| crystal | system | functional | remark | transition-state energy relative to the gas-phase reactant [eV] |
|---|---|---|---|---|
| H2O(ads) → OH(ads) + H(ads) on chd-precovered (1.2 nm⁻²) Ru(10-15) | 1.69 nm² cell, chd: 1,3-cyclohexadiene | rev-vdW-DF2 | this method missed its lab check on clean surfaces' barriers; any barrier to entering the layer is left out | -0.07 |
| decomposition of surface-bound (CH3)2NNH2 to surface-bound CH3N(CH2)NH2 and H on Mo(110) with 2.9 coadsorbed (CH3)3CN per nm² | A = 1.75 nm² | rev-vdW-DF2 | this method missed its lab check on clean surfaces' barriers; any barrier to entering the layer is left out | -0.11 |